Computed values

GGA-PBEsol run on BaSrHfPbO6 in Pmmm finished: density = 7.998 g/cm³, mean distance to the nearest neighbour = 2.239 Å, lattice constant a = 4.193 Å, lattice constant b = 5.896 Å, lattice constant c = 5.933 Å, mean distance from Ba to its 12 nearest neighbours = 2.975 Å
GGA-PBEsol run on orthorhombic Mo2W(010) in Fmmm, 4.4 Å film finished: mean distance to the nearest neighbour = 2.558 Å, distance between the film's outermost nuclei = 2.037 Å, shortest distance between two atoms = 2.551 Å
GGA-PBE run on rhombohedral Mg3O4Zn(11-20) in R-3m, 7.6 Å film finished: computed band gap = 1.31 eV
HSE03 run on orthorhombic C2GeSi3(110) in C222_1, 13.6 Å film finished: computed band gap = 0.93 eV
GGA-PBEsol run on tungsten ditelluride, point defect Mo_W in a sheet, 1 in 12 (remark: doubtful) finished: substitution energy = -0.61 eV
HSE06@PBE run on cadmium telluride, slab model of the (110) surface, about 12 Å thick finished: ionization energy = 5.70 eV
PBE+D3(BJ) run on cubic gallium nitride(110), 4.8 Å film finished: electron affinity = 4.33 eV; vs expt.: GaN (P63mc): electron affinity 4 eV
r²SCAN run on monoclinic Ge2S2Sb2Se2Te in Cm (remark: doubtful: it includes the strain energy of another functional's geometry) finished: energy of mixing from Ge2Sb2Se2Te3 and Ge2Sb2Se2S3 in the Cm structure = 16.02 meV/atom
GGA-PBE run on K4ZnCSe in R3m finished: volume = 32.1 Å³/atom
HSE run on cubic magnesium oxide(001) in Fm-3m, 6.4 Å film finished: computed band gap = 4.80 eV; vs expt.: bulk MgO (rock-salt, Fm-3m): band gap 7.8 eV (approximate)
HSE run on tetragonal zinc silicate in I-42d, point defect Sb_Si, 1 in 4 (remark: doubtful: the moment doesn't fit the electron count, so bands are partly filled on this k-mesh) finished: computed widest gap near the Fermi level = 2.587 eV, computed gap between filled and empty levels = 0.000 eV, net spin moment of the cell = 0.750 μB, largest spin moment on one atom = 0.128 μB; vs expt.: undoped Zn2SiO4 (willemite, R-3): band gap 5.4 eV
GGA-PBE run on MgHfN2 in I-42d, (110) surface, 5.1 Å film finished: electron affinity = 2.69 eV